First-principles data

formula & symmetry & system & theory & remark & result \\
\hline
diamond cubic elemental silicon & - & substitutional carbon dopant next to an iron interstitial (C_Si–Fe_i), spin-polarized, total moment 3 μB at charge state +1 and 2 μB at charge state 0, not the lowest-energy structure but a metastable one at charge state +1 & DD-r2SCAN & the pair isn't bound at some charges; such values missed their lab check & PL FWHM (0 K, electron capture, initial charge +1) 0.12 eV; free-to-bound emission linewidth at 0 K (hole capture in charge state 0) 0.12 eV \\
rhombohedral bismuth(III) telluride & R-3m & substitutional silver on the bismuth site (Ag_Bi), dopant-favourable growth limit, (Δμ_Ag, Δμ_Bi) = (-0.12, -0.67) eV with respect to the elements & r2SCAN+rVV10 with HSE06 band edges & not checked against measurements & formation energy at the VBM for charge state -1 1.18 eV; formation energy at the VBM for charge state -2 1.23 eV; ΔHf (EF = E_VBM + Eg/2) 0.38 eV \\
Si28B6P4O75 model of BPSG with three B and two P for every 14 Si & - & reaction P=O + HCl → P(Cl)-OH of one molecule with one P=O bond, one typical site, bond length 1.45 Å, first shell of attacked P: O at 1.45, 1.56, 1.56, 1.58 Å, first shell of double-bonded O: 1 P & rev-vdW-DF2 on r2SCAN+rVV10 geometries & barely checked against measurements; the glass is a bond-switching model; probably about 0.2 eV too low, to judge by coupled cluster on molecules & Ea (from the molecule's lowest state next to the bond) 1.27 eV \\
zinc-blende GaP & F-43m & Se on P's site & r2SCAN with HSE06 band edges & this method missed its lab check & most positive stable charge 1 e; minimum stable charge q_min 0.00 e \\
gaseous Se(NH2)(NEt2) & - & name: amido(diethylamido)selenium & binary-encounter-Bethe (BEB) theory on G0W0 levels//ωB97X-D3(BJ) & this method missed its lab check & maximum total electron ionization cross section σ_max 21.7 Å² \\
zincblende cadmium(II) telluride & - & tellurium vacancy next to a hydrogen interstitial (V_Te–H_i), q = +1 & r²SCAN & - & Te Bader charge averaged over 4 atoms located 5.1 Å from the center of the defect -0.58 e \\
SiHCl3 on rutile SnO2(110) with a fluorinated surface of 4.7 terminal and 4.7 bridging F per nm² & - & molecular adsorbate, areal density 0.78 nm⁻² & rev-vdW-DF2//r2SCAN+rVV10 & not checked against measurements; depends on the slab's thickness; at best metastable, as a reacted form is lower in r2SCAN+rVV10 & ΔE_ads (negative means binding) -0.34 eV \\
amorphous gallium zinc oxide with an atomic Ga:Zn ratio of 2:1 & - & H atom (of a hydroxyl; nearest O at 0.973 and 1.98 Å; its O has Zn at 1.93 Å (which has 4 O), Ga at 1.94 Å (6 O)) at interstitial H (charge -1; as a hydroxyl; nearest metals Zn at 2.3 Å, Ga at 2.4 Å, Zn at 2.9 Å, Ga at 2.9 Å and Ga at 3.1 Å) & r²SCAN & such values missed their lab check, which had only other elements; a learned potential made the glass; metals trap two of the electrons; includes a lasting rearrangement of the glass & ²H quadrupole coupling constant C_Q 0.270 MHz; η (EFG) 0.08 \\
3C-carborundum & - & substitutional copper on the silicon site (Cu_Si), 3C polytype, charge -1, spin 1, about C3v symmetry, nucleus: Si with 4 C at 1.84 to 1.90 Å, 3.13 Å from the atom with the most spin, mean of 3 alike & HSE06 & the isotropic part lacks core polarization & isotropic ²⁹Si hyperfine parameter A_iso 9.54 MHz; axial component b of the ²⁹Si hyperfine tensor (A∥ = a + 2b) 0.22 MHz \\
H-covered Ge(111) & - & reaction SiCl2(g) + H* → SiHCl2* (insertion in a surface bond) at a surface Ge atom, 1.25 nm² cell & transition-state theory on r2SCAN+rVV10 & not checked against measurements & log10(rate/s⁻¹) per free site from the gas at 1 Torr, 300 °C 1.3; log10(rate/s⁻¹) per free site from the gas at 1 Torr, 400 °C 1.3; log10(rate/s⁻¹) per free site from the gas at 1 Torr, 500 °C 1.4; log10(k/s⁻¹) from the adsorbed state at 300 °C 8.1; log10(k/s⁻¹) from the adsorbed state at 400 °C 8.7; log10(k/s⁻¹) from the adsorbed state at 500 °C 9.2 \\
aqueous cleavage of the Ti-N bond of Ti(OOH)(OH)2-NHTi(OH)3 (a cluster model of titanium nitride in peroxide) by H2O2 (keeping its O-O bond) & - & 3 additional explicit water molecules, 1 M etchant, pathway in which the metal first binds the incoming group & ωB97M-V/SMD//B3LYP-D4 & this method missed its lab check; the change with temperature is unreliable; the vibrations don't confirm a saddle; the metal has fewer neighbors than in many solids, so may react far more easily than its film; the metal may hold too few waters; ωB97M-V's barriers on metals are below measured ones; forms with a further bridge, which can be much lower, were left out & free energy of activation ΔG_act (80 °C, max. rise from reactants or any prior minimum) 49.0 kJ mol⁻¹; base-10 logarithm of the per-bond Eyring rate in s⁻¹ at 80 °C and an etchant concentration of 1 mol L⁻¹ 5.6 \\
OH-terminated α-cristobalite SiO2(101), 4.9 single SiOH/nm² & - & reaction O-Zr(NEtMe)3* + O3 → O-Zr(NEtMe)2(NMeCHMe-OOOH)* (oxidant's insertion; following O-H* + Zr(NEtMe)4 → O-Zr(NEtMe)3* + HNEtMe; the grafted Zr is bonded to one O and one OH of the surface), surface supercell of 1.63 nm² & RPBE//r2SCAN+rVV10 & not checked against measurements; an electron probably moves on adsorption; its electronic state is in doubt; the surface has already gained unpaired spins & adsorption energy before reaction (negative if bound) -0.67 eV \\
monoclinic gallia & - & substitutional vanadium on the gallium site, Ga site, CN = 6 (O), d_avg = 2.00 Å, M = 0 μB (q = +2), 1 μB (q = +1), metastable at q = +2 & DD-r2SCAN & such values missed their lab check & Franck–Condon shift dFC in charge state +2, from the geometry of charge state +1 1.17 eV; HR factor, q = +2, starting at the q = +1 geometry 31; effective vibrational quantum ħΩ at charge +2 along the generalized coordinate Q between charge states +2 and +1 32 meV; Franck–Condon shift dFC in charge state +1, from the geometry of charge state +2 1.36 eV; HR factor, q = +1, starting at the q = +2 geometry 37; effective vibrational quantum ħΩ at charge +1 along the generalized coordinate Q between charge states +2 and +1 31 meV \\
HfSi2 (hafnium disilicide) & Cmcm & C49 structure, axes c < a < b, in shear on (010) along [100], other stresses relaxed & r²SCAN & not checked against measurements & γ_eng at τ_peak 21 % \\
transition state for the gas-phase addition reaction WOCl4 + HCOOH → W(HCOO)(OH)Cl4 & - & S = 0 pathway & ωB97X-D3(BJ) & - & length of the H-O bond being cleaved 3.90 Å; Mayer bond order of the breaking H–O bond 0.00; length of the forming W–O bond 1.89 Å; Mayer bond order of the developing tungsten–oxygen bond 1.05; length of the forming H–O bond 0.96 Å; Mayer bond order of the developing hydrogen–oxygen bond 0.91 \\
a regular Hf-O bond near the interface of HfO2 on In-terminated InP(001) & - & 3.0 Å into the amorphous HfO2 from interface 1, the upper cation-terminated (001) face of InP against HfO2, total charge 0, reaction: Hf-O + H2 → Hf-H + H-O & r2SCAN+rVV10 & one path at one site in one model; the bonds that change differ from those named; not checked against measurements & Ea,fwd 0.52 eV; back-reaction barrier, Eb,rev 0.40 eV; reaction energy ΔEr (EFS − EIS) 0.12 eV \\